| crystal | symmetry | case | functional | V/N [Å^3/atom] |
|---|---|---|---|---|
| HfSnO<sub>4</sub> | Cmmm, #65 | at 5 gigapascals | HSE06 hybrid DFT | 12.0 |
| orthorhombic Zn3SSeTe | #44 | - | r2SCAN+SOC | 23.5 |